Computed values

Compound; Case; Theory; Remark; Doping-induced valence band edge shift (aligned at the host cores) [eV]; Spectral weight retained by the valence band edge [%]; P character of the VBM [%]; Shift of the conduction band minimum on doping, referenced to the host atomic cores [eV]; Unfolded weight at the conduction band edge Ec [%]; Projection of the CBM state onto P [%]
heavily phosphorus-doped 3C-SiC (F-43m) with 0.926% carbon-site substitution (4.5×10²⁰ cm⁻³); neutral dopants on a regular lattice, r2SCAN cell of the dopant-free crystal, SOC off; TASK on r²SCAN geometries; not checked against measurements; -0.006; 99; 1.1; -0.052; 99; 1.2